DFT results

1. K2 Pt3 Se4 (Fmmm, orthorhombic): vdW-DF3-opt2 (remark: doubtful: it relaxed to a cell whose proportions differ from the given one's by over 8%) volume per atom 25.2 Å^3/atom
2. NiAs-type AlP (P6_3/mmc, hexagonal), pressure: 2 GPa: GGA-PBEsol volume per atom 15.6 Å^3/atom